crystal, space group, case, method, remark, result
AlInPSb, Pmm2, "neutral Sb monovacancy (V_{Sb}), supercell size: 32 atoms", DFT (PBEsol), doubtful, net spin moment of the cell 0.283 μB; largest spin moment on one atom 0.024 μB
AlBN₂, -, two-dimensional structure, DFT (r2SCAN), doubtful: the cell and its end members may not have kept one structure, energy of mixing from BN and AlN as such sheets 298.9 meV/atom